Calculations on neutral antisite As on the Al sublattice in ordered AlAs$_{0.25}$P$_{0.75}$ in P$\bar{4}$3m (vs. pure elements, 32 atoms/cell) with SCAN (remark: doubtful: it includes the strain energy of another functional's geometry) yield an energy of formation of 2.9 eV.
Calculations on a neutral Sb-on-Au antisite (next to 5 In and 3 Sb) in Au2In3Sb in R3m (under +2% of biaxial strain in the (0001) plane (on the ordered crystal's own axes), 24-atom cell, from the pure elements) with PET-MAD-S 1.6 (machine-learned potential) yield an energy of formation of 1.3 eV.
Calculations on a neutral H interstitial in TaWMoP$_3$ in P3m1 (vs. pure elements, 24 atoms/cell) with WC (remark: doubtful: it includes the strain energy of another functional's geometry) yield an energy of formation of 0.1 eV.
With PBE, we obtain for a neutral P vacancy (next to 2 Al and 2 In) in Al3InP2Sb2 in P1 (32-atom cell, from the pure elements) an energy of formation of 2.6 eV.